Within PBEsol on r2SCAN geometries, Ca_i in a-SiBCN:H (8% H) (charge 0, mean over cells) (remark: not checked against measurements; the glass is a bond-switching model; the guest binds to a flaw of the glass in some cells; a lower path may be missing) is found to have a barrier to migrate 10 Å from its lowest site of 2.49 eV.

Within HSE06 on r2SCAN geometries, O interstitial at the 90° Shockley partial dislocation in silicon (space group Fd$\bar{3}$m) (Burgers vector 1/6⟨112⟩, line along ⟨110⟩, glide plane (111), core structure: glide set, with the double-period reconstruction, one defect per 15.4 Å of line) (remark: the same calculation in r2SCAN missed its lab check) is found to have a binding energy to the dislocation (positive if they attract, Fermi level 0.09 eV above the valence band) of 1.07 eV and a binding energy to the dislocation (positive if they attract, Fermi level 0.97 eV above the valence band) of 1.07 eV.

t-phase (P42/nmc) ZrO$_2$ with Y and Si dopants on 6.25% and 3.12% of the cation sites and compensating vacancies on 1.56% of the O sublattice (stress-free, one quasi-random Zr29Y2SiO63 cell) was studied in r2SCAN+rVV10, where its effective coordination number of O equals 3.2 and its mean bond length of O equals 2.125 Å.

[CrF$_4$(H$_2$O)$_2$]- (solvent: water) (octahedral, quartet) was studied in B3LYP-D4/C-PCM with no outer waters, where its O-H bond length of the most positive H equals 0.972 Å, its zero-point energy equals 149.7 kJ/mol and its coordination number of Cr equals 6.

an adatom of Se on the Se face on free-standing monolayer MoSSe (Janus 2H) was studied in rev-vdW-DF2 (remark: such values missed their lab check), where its transition level above valence band (0/-1) equals 1.80 eV, its transition level below conduction band (0/-1) equals -0.19 eV and its transition level relative to the vacuum level (0/-1) equals -4.06 eV.

Within HISS, an Ir substitutional on Si in β-silicon nitride (net spin 2 μB at charge -1 and 1 μB at charge -2) (remark: the spin is unsure; such values missed their lab check) is found to have an emission width at 0 K (hole capture at charge -2) of 0.49 eV.

A Sn–H defect pair ($\mathrm{Sn_{Zn}}$–$\mathrm{H_{i}}$) in zinc oxide (charge +1, Cs symmetry, atom: the defect's H, with 1 O as neighbours) was studied in r²SCAN, where its single-atom (Einstein) wavenumber (stiffest axis, with all other atoms held) equals 3453 cm-1, its single-atom (Einstein) wavenumber (middle axis, with all other atoms held) equals 885 cm-1 and its single-atom (Einstein) wavenumber (softest axis, with all other atoms held) equals 809 cm-1.

Within ωB97X-D3(BJ), gaseous Ta(NMe2)3⁺ (doublet, cation of: tris(dimethylamido)tantalum) is found to have a zero-point energy of 6.771 eV.

The reaction O-H* + HfCl4 → O-HfCl3* + HCl on SiOCH model surface of methylated a-SiO$_2$ (2.8 Si-CH$_3$/nm², 1.4 OH/nm²) (1.45 nm² cell) was studied in ωB97M-V//r2SCAN+rVV10 (remark: not checked against measurements; one patch of a glass that a learned potential made; the slab may have a lower form), where its reaction energy (from the separated reactants to the adsorbed products) equals -0.60 eV, its reaction energy (from the separated reactants to the separated products) equals -0.25 eV, its reaction energy (from the separated reactants to the separated products, with the surface annealed) equals -0.36 eV and its desorption energy of the gaseous product equals 0.35 eV.

Within r2SCAN+rVV10, HfCl4 adsorbed on a full inhibitor layer of trichloro(propyl)silane (bound by Si(nPr)Cl3 → SiC3H7* + 3 Cl*; 1.3 per nm²) on clean W(110) (1.48 nm² cell) (remark: not checked against measurements) is found to have a molecular adsorption energy (negative if bound) of -1.05 eV.

Ge on Zr's site in HfZrO4 (space group P-1) (an ordered alloy) was studied in r2SCAN with HSE06 band edges + a polaron self-interaction correction (remark: a charge may not be stable; the host's gap may be too narrow; the carriers probably lie mostly on the host's atoms), where its transition level above valence band (+1/0) equals 0.80 eV and its transition level below conduction band (+1/0) equals 4.58 eV.

An N atom (in C6H18N3Ti; bonded to 2 C and Ti) of reacted Ti(NMe2)4 (split into C6H18N3Ti (on O and Zn) and C2H6N (on Ga)) on pristine am-InGaZnO$_4$ surface (coverage 0.86 per nm²) was studied in r2SCAN on r2SCAN+rVV10 geometries (remark: one small patch, and a learned potential made the glass; other products may be lower), where its Bader charge of N (ground state) equals -1.24 e, its Bader charge of N (with the core hole, counting its charge) equals -1.19 e and its adsorbate's gain of Bader electrons with the core hole (which overstates the charge transfer) equals 0.25.

a free-standing (110) film of 12 cation layers cut from monoclinic (P21/c) ZrO2 (bare) was studied in r2SCAN+rVV10 (remark: not checked against measurements), where its mean bond length of O bound to 2 cations (at the surface) equals 1.99 Å, its mean Bader charge of O bound to 2 cations (at the surface) equals -1.25 e, its mean bond length of O bound to 3 cations (at the surface) equals 2.12 Å and its mean Bader charge of O bound to 3 cations (at the surface) equals -1.32 e.

Within r²SCAN, a Ga atom (bonded to 5 O; 3.33 Å from the defect) at interstitial H (charge -1; as a hydroxyl; nearest metals Zn at 2.5 Å, Zn at 2.6 Å, In at 2.6 Å, In at 2.8 Å and Ga at 2.8 Å) in amorphous In-Ga-Zn-O (In:Ga:Zn = 2:1:1) (remark: not checked against measurements; a learned potential made the glass; metals trap two of the electrons, and in HSE06 such forms are almost never as stable as charge +1; includes a lasting rearrangement of the glass; without the cell's charged background, about 0.2 eV higher per unit of positive charge; with the core hole its sign may differ) is found to have an initial-state Ga 1s binding-energy shift (relative to its element's mean in the defect-free film) of 0.37 eV and an initial-state Ga 1s binding-energy shift (relative to the same atom without the defect) of 0.04 eV.

the gas-phase dissociative electron attachment e⁻ + WF6(SMe2) → WF6⁻ + Me2S was studied in ωB97M-V//ωB97X-D3(BJ) (remark: not checked against measurements), where its thermochemical threshold energy at 0 K equals -3.05 eV.

The reaction Hf(NO3)4 → Hf(NO3)3* + NO3* on Cu$_2$O(100) with bridging OH at an areal density of 5.6/nm², standing in for copper's native oxide (1.43 nm² cell, gas at 10 Pa) was studied in transition-state theory on r2SCAN+rVV10 (remark: this method missed its lab check on sticking probabilities; with estimated vibrations), where its log10 of the prefactor of the reaction from the adsorbed state in s⁻¹ (250 °C) equals 13.2 and its log10 of the rate constant of the reaction from the adsorbed state in s⁻¹ (250 °C) equals 0.5.

gaseous SbF2Cl⁻ (doublet, anion of: chlorodifluoroantimony) was studied in ωB97X-D3(BJ), where its harmonic wavenumber (mode 1 of 6 in ascending order) equals 59 cm-1, its harmonic wavenumber (mode 2 of 6 in ascending order) equals 110 cm-1, its harmonic wavenumber (mode 3 of 6 in ascending order) equals 215 cm-1, its harmonic wavenumber (mode 4 of 6 in ascending order) equals 233 cm-1, its harmonic wavenumber (mode 5 of 6 in ascending order) equals 451 cm-1 and its harmonic wavenumber (mode 6 of 6 in ascending order) equals 581 cm-1.

Within B2GP-PLYP-D3(BJ)//ωB97X-D3(BJ), BH$_2$⁺ formation from gas-phase BH$_3$ (e⁻ + BH$_3$ → BH$_2$⁺ + H + 2e⁻) (remark: not checked against measurements) is found to have a thermochemical threshold energy at 0 K of 12.61 eV.

Within RPBE, a substitutional Sn atom in bcc iron is found to have a local moment on the solute of -0.1 μB and a change in the total moment from the defect of -1.5 μB.

the gas-phase reaction Ir(Me-amd)(C2H4)2 + NH3 → Ir(NH2)(C2H4)2 + HMe-amd (Me-amd: N,N'-dimethylacetamidinato) was studied in r2SCAN-D4//PBE0-D3(BJ) (remark: not checked against measurements), where its reaction enthalpy at 298 K equals 133.5 kJ/mol.

An O atom (bonded to 1 In and 2 Ga; 3.16 Å from the defect) at an O vacancy holding one H (charge +1; as H on metal; the missing O was bonded to 1 In and 3 Ga; nearest metals Ga at 2.1 Å, Ga at 2.1 Å, In at 2.2 Å, Ga at 2.4 Å and Ga at 3.2 Å) in amorphous In-Ga oxide (In:Ga = 1:2) was studied in r²SCAN (remark: such values missed their lab check; a learned potential made the glass), where its quadrupole coupling C_Q of ¹⁷O equals 4.94 MHz and its field-gradient asymmetry η equals 0.47.

Within r²SCAN, O at the asymmetric 77° grain boundary (9 -5 -4 -3)/(-3 8 -5 -7) in hcp Ru (lowest arrangement found, 2.17 solute atoms per nm²) (remark: the solute changed the boundary's structure) is found to have a shortest O-Ru distance of 1.99 Å, a mean Bader charge of the O solute atoms of -0.96 e and a mean Voronoi volume of the O solute atoms of 11.6 Å³.

Within PBE0-D4//rev-vdW-DF2, solid Co(C8H5F3NO)3 (C8H5F3NO has SMILES [O-]C(=Cc1ccccn1)C(F)(F)F) (molecular crystal, space group P21/c, 4 formula units per primitive cell) (remark: the same calculation in rev-vdW-DF2 missed its lab check on differences between like compounds) is found to have a static sublimation energy (no vibrations) of 150.8 kJ/mol, a sublimation enthalpy at 298 K (estimated as the static energy minus 2RT) of 145.9 kJ/mol and a D4 dispersion part of the static sublimation energy of 155.1 kJ/mol.

An O atom (bonded to 3 Ga at 1.80 to 2.03 Å) in am-Ga$_2$O$_3$ (defect-free, quenched sample 1) was studied in r2SCAN with semicore states (remark: such values missed their lab check; a learned potential made the glass; the sign means little, as η is near 1), where its quadrupole coupling C_Q of ¹⁷O equals -3.09 MHz.

Within HSE06 on r2SCAN geometries, the F-43m SiGe host with bismuth incorporated at 3.12% of the germanium lattice positions (7.3×10²⁰ cm⁻³) (ordered alloy, periodic array of neutral dopants, at the undoped r2SCAN lattice, no spin-orbit coupling) (remark: not checked against measurements) is found to have a dopant scattering potential for electrons (rms matrix element times cell volume, between states 0.57 Å⁻¹ apart and 0.04 eV from the band edge) of 28 eV Å³.

the reaction cyclo[C(CH3)CHC(CH3)OSiO]* → SiOC(CH3)(CHC(CH3)(O))* on Rh(111) was studied in harmonic transition-state theory on r2SCAN+rVV10//rev-vdW-DF2 (remark: the same calculation in rev-vdW-DF2 missed its lab check on barriers; the slab's lower magnetic state isn't used), where its log10 of the forward rate constant in s⁻¹ (200 °C) equals 8.6, its log10 of the forward rate constant in s⁻¹ (300 °C) equals 8.9, its log10 of the forward rate constant in s⁻¹ (400 °C) equals 9.2 and its log10 of the backward rate constant in s⁻¹ (300 °C) equals 9.7.

Within PBEsol on HSE06 geometries, N on O's site next to N on O's site in monoclinic HfO2 (space group P21/c) (charge +2, spin 1, on the O site with 3 Hf at a mean 2.08 Å and the O site with 3 Hf at a mean 2.08 Å, about C1 symmetry, nucleus: Hf with 6 O at 2.03 to 2.27 Å and 1 N at 2.33 Å, 3.11 Å from the atom with the most spin, mean of 2 alike) (remark: the isotropic part lacks core polarization) is found to have an isotropic ¹⁷⁷Hf hyperfine coupling a of 35.8 MHz and an axial ¹⁷⁷Hf hyperfine coupling b (A∥ = a + 2b) of 3.43 MHz.

Within optB88-vdW//rev-vdW-DF2, the reaction Ir(EtCp)(cod)(g) + 9/2 H2(g) → Ir(s) + 15/2 C2H4(g) (cod: 1,5-cyclooctadiene) (remark: this method missed its lab check, putting depositions too far uphill) is found to have an electronic reaction energy of 1.99 eV, a reaction free energy with each gas at 1 bar (200 °C) of -0.36 eV, a reaction free energy with each gas at 1 bar (300 °C) of -0.92 eV and a reaction free energy with each gas at 1 bar (400 °C) of -1.45 eV.

SiI$_3$CH$_3$/Cu(111) was studied in r2SCAN+rVV10//rev-vdW-DF2 (remark: the same calculation in rev-vdW-DF2 missed its lab check), where its adsorption energy (negative if bound) equals -1.14 eV and its formation energy (against CH4(g), SiH4(g), HI(g) and H2(g)) equals -3.18 eV.

H⁺ fragment ion production via e⁻ + InH(NH$_2$) → In(NH$_2$) + H⁺ + 2e⁻ in the gas phase was studied in B2GP-PLYP-D3(BJ)//ωB97X-D3(BJ) (remark: not checked against measurements), where its thermochemical threshold energy at 0 K equals 14.50 eV.

Within RPBE//rev-vdW-DF2, the reaction MoCl5* → MoCl4* + Cl* on Mo(110) precovered with 10.7 O per nm² (1.12 nm² cell) (remark: the layer has a lower arrangement that the search missed; the layer rearranges into a higher form than its reference, and a lower one may exist; the clean surface's value is doubtful; further bonds break past the saddle) is found to have an energy of the transition state less that on the clean surface, both relative to the gas of 4.47 eV.

Al-doped, O-deficient tetragonal ZrO$_2$ (P42/nmc) with Al on 6.25% of cation sites and compensating vacancies on 1.56% of O sites (clamped to the polar phase's (111) plane at -1% biaxial strain, in its own lowest orientation, one quasi-random Zr30Al2O63 cell) was studied in PBEsol (remark: the same calculation in r2SCAN+rVV10 missed its lab check; the polar phase is strongly distorted), where its energy relative to the polar Pca21 film equals -8.6 meV per formula unit.